Simulation summary

compound  symmetry  method  average distance from Si to its 10 nearest neighbors [Å]  average distance from Ge to its 10 nearest neighbors [Å]
Mo3SiGe5  C2, #5  r2SCAN  2.693  2.708